Simulation summary

We ran AM05 on a neutral Y self-interstitial in Y4AsSe3 [#221] (32-atom host supercell) and found that its electronic DOS in a window of about ±0.4 eV centered on the Fermi energy is 0.469 states/eV per atom.

When Co substituting for Fe (next to 1 B, 4 Fe, 1 Nb and 4 Ta) in TaNbFe2B2 [Amm2] (1 in 10) is calculated with DFT (PBEsol), the electronic DOS in a window of about ±0.4 eV centered on the Fermi energy is 0.452 states/eV per atom, the DOS spin polarization near E_F is -20.19 %, the cell spin magnetic moment is 18.94 μ_B and the highest spin moment of any atom is 2.171 μ_B.

We ran BLYP+U on the (010) surface of CrAs2 [Cmc21] (5.7 Å film) and found that its magnetic moment per atom is 1.06 μB/atom.

We ran PBEsol+DMFT on trinickel boride (Ni3B) [#121] and found that its max. long-lived d moment (PM state) is 0.115 μ_B, its max. d-shell μ_inst is 1.041 μ_B and its quasiparticle mass renormalization is 1.462.